Computed values

Formula & Symmetry & Functional & Result \\
\hline
SrGeSi₄ & #164 & r2SCAN meta-GGA & width of the hyperbolic range of photon energy 0.00 eV; chroma C* 3; lightness L* 71; redness a* 2; yellowness b* -3; share of sunlight that a flat surface absorbs 60 % \\
Zr₂CCl₂ & #164 & r2SCAN meta-GGA & width of the hyperbolic range of photon energy 1.10 eV; chroma C* 20; lightness L* 63; redness a* 13; yellowness b* 16; least plasma energy over polarisations 0.19 eV \\
Bi₃IrO₇ & #63 & r2SCAN meta-GGA & width of the hyperbolic range of photon energy 0.00 eV; chroma C* 12; lightness L* 48; redness a* -4; yellowness b* -12; least plasma energy over polarisations 2.03 eV \\
ZnAl₂ & #129 & r2SCAN+rVV10 & width of the hyperbolic range of photon energy 0.00 eV; chroma C* 3; lightness L* 94; redness a* -2; yellowness b* -2; least plasma energy over polarisations 10.13 eV \\
Hg₄Se₃S & #31 & r2SCAN+rVV10 & width of the hyperbolic range of photon energy 0.00 eV; chroma C* 1; lightness L* 61; redness a* -1; yellowness b* -1; share of sunlight that a flat surface absorbs 72 % \\
Li₂AuSn₂ & #141 & r2SCAN meta-GGA & width of the hyperbolic range of photon energy 0.00 eV; chroma C* 2; lightness L* 87; redness a* -2; yellowness b* -1; least plasma energy over polarisations 5.84 eV \\
NbMo₂Ga & #131 & r2SCAN meta-GGA & width of the hyperbolic range of photon energy 0.00 eV; chroma C* 3; lightness L* 80; redness a* 1; yellowness b* -2; least plasma energy over polarisations 2.62 eV \\
Cu5Al9TiS20 & C2/m & r2SCAN meta-GGA & width of the hyperbolic range of photon energy 0.00 eV; chroma C* 7; lightness L* 41; redness a* 3; yellowness b* -7; least plasma energy over polarisations 1.66 eV \\
Sc₃SiN & #221 & r2SCAN meta-GGA & width of the hyperbolic range of photon energy 0.00 eV; chroma C* 11; lightness L* 63; redness a* 10; yellowness b* -4; least plasma energy over polarisations 4.11 eV \\
RhTe2 & Pnnm & r2SCAN meta-GGA & width of the hyperbolic range of photon energy 0.00 eV; chroma C* 8; lightness L* 72; redness a* 0.00; yellowness b* -8; least plasma energy over polarisations 3.77 eV \\
Sb₂As₄Te₃ & #164 & r2SCAN+D4 & width of the hyperbolic range of photon energy 0.00 eV; chroma C* 1; lightness L* 94; redness a* 0.00; yellowness b* -1; share of sunlight that a flat surface absorbs 18 % \\
InSn & I41md & r2SCAN meta-GGA & width of the hyperbolic range of photon energy 0.00 eV; chroma C* 1; lightness L* 94; redness a* 0.00; yellowness b* -1; least plasma energy over polarisations 7.50 eV \\
Pb3BiTe2 & P-3m1 & r2SCAN+rVV10 & width of the hyperbolic range of photon energy 0.00 eV; chroma C* 1; lightness L* 90; redness a* -1; yellowness b* 0.0; least plasma energy over polarisations 3.47 eV \\
1T-silicon ditelluride & - & r2SCAN meta-GGA & width of the hyperbolic range of photon energy 0.15 eV; chroma C* 12; lightness L* 67; redness a* 12; yellowness b* -3; least plasma energy over polarisations 2.10 eV \\
Hf₃GeN & #63 & r2SCAN meta-GGA & width of the hyperbolic range of photon energy 0.00 eV; chroma C* 4; lightness L* 74; redness a* 0.00; yellowness b* 4; least plasma energy over polarisations 2.51 eV \\
CaNb₄O₈ & #8 & r2SCAN meta-GGA & width of the hyperbolic range of photon energy 0.00 eV; chroma C* 4; lightness L* 55; redness a* -2; yellowness b* -3; least plasma energy over polarisations 1.14 eV \\
Ba₂Mg₁₇ & #166 & r2SCAN meta-GGA & width of the hyperbolic range of photon energy 0.00 eV; chroma C* 0.0; lightness L* 91; redness a* 0.00; yellowness b* 0.0; least plasma energy over polarisations 3.16 eV \\
Sc₃SbTe₂ & #71 & r2SCAN+rVV10 & width of the hyperbolic range of photon energy 0.00 eV; chroma C* 5; lightness L* 61; redness a* 1; yellowness b* -5; least plasma energy over polarisations 3.78 eV \\
Na3IrB & P4/nmm & r2SCAN meta-GGA & width of the hyperbolic range of photon energy 0.00 eV; chroma C* 16; lightness L* 84; redness a* -3; yellowness b* 16; least plasma energy over polarisations 2.80 eV \\
Y₄BiSe₃ & #221 & r2SCAN+rVV10 & width of the hyperbolic range of photon energy 0.00 eV; chroma C* 14; lightness L* 46; redness a* 11; yellowness b* -9; least plasma energy over polarisations 4.99 eV \\
Cu4SiAsSe4 & I-4 & r2SCAN meta-GGA & width of the hyperbolic range of photon energy 0.00 eV; chroma C* 13; lightness L* 50; redness a* 11; yellowness b* -7; least plasma energy over polarisations 2.12 eV \\
CoTi₂NbS₆ & #148 & r2SCAN meta-GGA & width of the hyperbolic range of photon energy 0.00 eV; chroma C* 6; lightness L* 65; redness a* 5; yellowness b* 3; least plasma energy over polarisations 1.56 eV \\
Ca₅Mg₁₂Al₁₂ & #217 & r2SCAN meta-GGA & width of the hyperbolic range of photon energy 0.00 eV; chroma C* 1; lightness L* 89; redness a* 1; yellowness b* -1; least plasma energy over polarisations 3.27 eV \\
PrNdTe₂ & #160 & r2SCAN+rVV10 & width of the hyperbolic range of photon energy 0.00 eV; chroma C* 17; lightness L* 55; redness a* 17; yellowness b* 4; least plasma energy over polarisations 1.59 eV \\